Calculated properties

- partially F-substituted Ge(100)-(2×1):Cl (one Cl per dimer atom, 3.1 Cl nm⁻² exchanged for F), removal of one surface atom as GeF(g), 1.28 nm² surface cell: RPBE//r2SCAN+rVV10 (remark: not checked against measurements; an upper bound) energy of removal at the most favourable site found, using surface ligands where any are needed 3.20 eV